Simulation summary

Task: estimate the r2SCAN + harmonic transition-state theory result for interstitial F (F_i) diffusion in Ti2N in P4_2/mnm (in the direction of most rapid transport, [001]) (remark: not checked against measurements).
Answer: log₁₀ D (D in m²/s) at 100 °C -9.1, log₁₀ D (D in m²/s) at 400 °C -8.3, log₁₀ D (D in m²/s) at 800 °C -7.9, activation energy for diffusion from the Arrhenius slope at 400 °C 0.14 eV and common logarithm of the diffusion frequency factor D₀ in m²/s at 400 °C -7.2

Task: estimate the rev-vdW-DF2 result for SiH2OCH(CH2N(CH3)2)(CH3) adsorbed on Ni/Si-terminated NiSi(111).
Answer: d_min(N–Si), adsorbate N to surface Si 2.13 Å, d_min(O–Si), adsorbate O to surface Si 1.98 Å, d_min(Si–Ni), adsorbate Si to surface Ni 2.18 Å, shortest Si(adsorbate)–Si(surface) bond length 2.93 Å, C–C bond length in the adsorbate 1.52 Å and length of the longest C-N bond within the adsorbed species 1.50 Å

Task: estimate the detailed balance with unit sticking on r2SCAN+rVV10//rev-vdW-DF2 result for CH3C(CH3)C(CH3)CH3 adsorbed on Ru(0001) (remark: the same calculation in rev-vdW-DF2 missed its lab check on binding energies).
Answer: log10 of the desorption rate constant in s⁻¹ at 200 °C 1.6, log10 of the desorption rate constant in s⁻¹ at 300 °C 4.6 and log10 of the desorption rate constant in s⁻¹ at 400 °C 6.6

Task: estimate the ωB97M-V without VV10//ωB97X-D3(BJ) result for gaseous AsFCl2 (name: dichlorofluoroarsine) (remark: not checked against measurements).
Answer: orientationally averaged static electronic polarizability 8.85 Å^3

Task: estimate the harmonic transition-state theory on r2SCAN+rVV10//rev-vdW-DF2 result for CHOH(a) → COH(a) + H(a) on CoSi(100)-Co/Si (remark: the same calculation in rev-vdW-DF2 missed its lab check on barriers; the slab's lower magnetic state isn't used).
Answer: log10(k1/s⁻¹), forward step, T = 200 °C 6.1, log10(k1/s⁻¹), forward step, T = 300 °C 7.3, log10(k1/s⁻¹), forward step, T = 400 °C 8.2 and log10 kb (s⁻¹ per site, unit coverages) at 300 °C 11.3

Q: What does PBE0-D3(BJ)//ωB97X-D3(BJ) give for the H⁻ + Re channel in DEA to gaseous ReH (remark: not checked against measurements)?
A: The thermochemical reaction threshold ΔE(0 K) is 1.59 eV.

Task: estimate the rev-vdW-DF2//r2SCAN+rVV10 result for the reaction CHO2* → CHO* + O* at a full inhibitor layer of HCOOH (bound by HCOOH → CHO2* + ½ H2; 5.6 per nm²) on TiN(100) (clean surface) (A = 1.78 nm² per cell) (remark: r2SCAN+rVV10 missed its lab check on layers' densities and losses; the products may lie far above their lowest places).
Answer: E_rxn, adsorbed final state 2.33 eV

Q: What does PW6B95-D3(BJ)//ωB97X-D3(BJ) give for the reactant complex of the gas-phase ligand exchange TaBr5 + AlH(CH3)2 → TaHBr4 + Al(CH3)2Br (singlet) (remark: not checked against measurements)?
A: The H − H(separated reactants) at 298 K is -78.0 kJ mol⁻¹.

Q: What does ωB97X-D3(BJ) give for gaseous In(SH)3⁻ (doublet, anion of: tris(sulfanyl)indium)?
A: The ZPE is 0.710 eV, the lowest harmonic vibrational frequency is 65 1/cm and the highest normal-mode frequency (harmonic) is 2754 1/cm.

Q: What does ωB97M-V//ωB97X-D3(BJ) give for the reactant complex of the gas-phase oxygen transfer RhCp + N2O → RhOCp + N2 (on the triplet surface) (remark: not checked against measurements)?
A: The H − H(separated reactants) at 298 K is -58.8 kJ mol⁻¹.

Task: estimate the B2GP-PLYP-D3(BJ)//ωB97X-D3(BJ) result for the Br⁻ + Au channel in DEA to gaseous AuBr (remark: not checked against measurements).
Answer: thermochemical reaction threshold ΔE(0 K) -0.68 eV

Task: estimate the rev-vdW-DF2//r2SCAN+rVV10 result for the reaction Mo(CO)6 → Mo(CO)5* + CO* at a full inhibitor layer of (dimethylamino)trimethylsilane (bound by SiMe3(NMe2) → SiC5H14N* + ½ H2; 2.0 per nm²) on clean (110) surface of tungsten (A = 1.48 nm² per cell) (remark: not checked against measurements; from a constrained structure, not a true saddle; the inhibitors move aside, over an unknown barrier; the top may be a constrained point on the way into the layer).
Answer: ΔE‡ relative to the separated reactants -0.16 eV and transition-state destabilization by the inhibitor (positive if raised), inhibited minus uninhibited surface at their respective best sites 4.69 eV

Q: What does r2SCAN meta-GGA give for an In atom (bonded to 5 O; 3.45 Å from the defect) at an O vacancy (charge +2; the missing O was bonded to 1 In and 2 Ga; nearest metals Ga at 2.2 Å, In at 2.6 Å, Ga at 3.0 Å, Zn at 3.4 Å and In at 3.5 Å) in amorphous InGaZnO_x (In/Ga/Zn molar ratio 1/3/2) (remark: not checked against measurements; a learned potential made the glass; includes a lasting rearrangement of the glass; without the cell's charged background, about 0.2 eV higher per unit of positive charge; with the core hole its sign may differ)?
A: The initial-state contribution to the In 1s binding energy shift from the average over In atoms in the defect-free film is 0.17 eV and the initial-state contribution to the In 1s binding energy shift, referenced to the same atom with no defect present is 0.05 eV.

Task: estimate the ωB97X-D3(BJ) result for the gas-phase ligand exchange NiCp2 + Al(CH3)3 → Ni(CH3)Cp + Al(CH3)2Cp.
Answer: transition-state entropy at 298 K and 1 bar (relative to the separated reactants, triplet path, step 1 of 2) -179.5 J/(mol K) and zero-point contribution to the transition-state enthalpy (relative to the separated reactants, triplet path, step 1 of 2) 6.6 kJ/mol

Task: estimate the r2SCAN+rVV10 result for the band of the C-C stretch of CH3 bonded to C (mixed with the rock of CH3 bonded to C; skeletal bend at S bonded to C and three Mo; one mode per cell) at the reacting site after the step EtSH → SEt* + H* (EtSH dissociates at a bond to H) on pristine Mo(110) slab (in-plane cell area of 1.1 nm²) (remark: not checked against measurements; the product may have lower forms).
Answer: absolute IR intensity A per cell (E-field perpendicular to the surface) 0.8 km/mol

Q: What does LAK + Boltzmann transport with a constant mean free path give for ZrAl3-type Pd3Tl in I4/mmm (r2SCAN structure) (remark: the same calculation in r2SCAN missed its lab check)?
A: The apparent carrier concentration from the magnitude of the mean Hall coefficient at 295 K is 0.553 ×10²² cm⁻³ and the Hall-effect mobility at 295 K per nm of carrier mean free path is 3.17 cm²/Vs.